Calculated properties

Crystal  Case  Method  Remark  Reorganization energy in charge state 0, from the optimized geometry of charge state -1 [eV]  Mean number of phonons emitted (Huang–Rhys factor) on relaxing in charge state 0 from the charge -1 geometry  Effective phonon energy ħΩ in charge state 0, along the 0/-1 configuration coordinate [meV]  Reorganization energy in charge state -1, from the optimized geometry of charge state 0 [eV]  Mean number of phonons emitted (Huang–Rhys factor) on relaxing in charge state -1 from the charge 0 geometry  Effective phonon energy ħΩ in charge state -1, along the 0/-1 configuration coordinate [meV]
baddeleyite-type HfO<sub>2</sub>  N atom occupying an O lattice site adjacent to an O monovacancy, 4-fold Hf-coordinated O site (mean distance 2.20 Å) and 3-fold Hf-coordinated O site (mean distance 2.08 Å), total magnetic moment 1 μB for q = 0 and 0 μB for q = -1, metastable configuration for q = -1  HSE06 hybrid DFT  such values missed their lab check  1.04  34  24  0.96  32  23